With DFT (PBE), we obtain for HfSnO4 [R-3m, rhombohedral] a formation energy of -2.43 eV per atom. Calculations on Sr2TiNbO6 [P4/mmm, tetragonal] with revTPSS (remark: doubtful: it includes the strain energy of another functional's geometry) yield a formation energy of -2.96 eV per atom. Calculations on VGeSi [F222, orthorhombic] with DFT-LDA (remark: doubtful: it includes the strain energy of another functional's geometry) yield a formation energy of -0.35 eV per atom. With PBE+D3, we obtain for Cu2HgSnS4 [I-42m, tetragonal] (remark: doubtful: it includes the strain energy of another functional's geometry) a formation energy of -0.35 eV per atom. With DFT (PBE), we obtain for Cu5HgSbO6 [P-31c, trigonal] (remark: doubtful) a formation energy of -0.60 eV per atom. Calculations on Nb2TiN3 [P2/m, monoclinic] with PET-OMat-S (machine-learned potential) yield a formation energy of -1.20 eV per atom. Calculations on PtPb3Se3Te [P4/mmm, tetragonal] with DFT (PBEsol) yield a formation energy of -0.19 eV per atom. With PET-OMat-S (machine-learned potential), we obtain for Ge2BiSbTe5 [R3m, rhombohedral] (remark: doubtful: it includes the strain energy of another functional's geometry) a formation energy of -0.12 eV per atom. With DFT (PBEsol), we obtain for CoPtPdNi [Pmmm, orthorhombic] a formation energy of -0.01 eV per atom. Calculations on CoCu2 [Fm-3m, cubic] with DFT-LDA yield a formation energy of 0.88 eV per atom. Calculations on AlGa2N3 [P3m1, trigonal] with DFT (PBEsol) (remark: doubtful: it includes the strain energy of another functional's geometry) yield a formation energy of -0.90 eV per atom. Calculations on VSnS3Se [P3m1, trigonal] with PBE+D3(BJ) yield a formation energy of -0.60 eV per atom.